Simulation summary

optB88-vdW predicts that Tl2SbBi in P4/mmm (uniaxial strain ∥ [001]: +1%) has a DOS near EF (about ±0.2 eV) of 0.510 states/eV per atom and a Fermi velocity averaged over the Fermi surface of 6.383 10⁵ m/s.
r²SCAN+rVV10 predicts that Ta2WSi6 in C222 has a DOS near EF (about ±0.2 eV) of 0.272 states/eV per atom.
PBE predicts that MoC in P4/nmm (at 10 GPa) has a DOS near EF (about ±0.2 eV) of 0.508 states/eV per atom, a Fermi velocity averaged over the Fermi surface of 6.077 10⁵ m/s and a H − H(NiAs-type) of 123.8 meV atom⁻¹.
PBEsol predicts that Zr5Al2C3 in R-3m has a DOS near EF (about ±0.2 eV) of 0.300 states/eV per atom, a shear modulus (VRH average) of 104.9 GPa, a Hill-averaged Young's modulus of 252.8 GPa, an elastic stiffness coefficient c11 of 302.6 GPa, an elastic stiffness coefficient c12 of 74.07 GPa and an elastic stiffness coefficient c13 of 71.62 GPa.